Simulation summary

IrNbNi₂ (Cmcm) by DFT-r2SCAN -> unscreened plasma energy of free electrons 2.34 eV, least unscreened plasma energy over polarisations 2.19 eV, lowest plasmon 15.44 eV, sunlight absorbed by an opaque piece 37 %, daylight through a 10 nm film 10 %, width of hyperbolic range 0.00 eV
TiV3B4 (Pmm2) by DFT-r2SCAN -> unscreened plasma energy of free electrons 3.48 eV, least unscreened plasma energy over polarisations 2.93 eV, lowest plasmon 22.87 eV, sunlight absorbed by an opaque piece 45 %, daylight through a 10 nm film 24 %, width of hyperbolic range 0.00 eV
DyGe₂Ni (Cmcm) by DFT-r2SCAN -> unscreened plasma energy of free electrons 4.63 eV, least unscreened plasma energy over polarisations 3.58 eV, lowest plasmon 16.69 eV, sunlight absorbed by an opaque piece 44 %, daylight through a 10 nm film 28 %, width of hyperbolic range 0.00 eV
In₆LaSc₅ (Immm) by DFT-r2SCAN -> unscreened plasma energy of free electrons 3.01 eV, least unscreened plasma energy over polarisations 2.85 eV, lowest plasmon 12.43 eV, plasmonic quality −ε1/ε2 at 633 nm 0.11, sunlight absorbed by an opaque piece 41 %, daylight through a 10 nm film 21 %